According to r2SCAN meta-GGA, rhombohedral Al1 Cu7 (R3̄m, No. 166) has a volume per atom of 11.9 Å3/atom.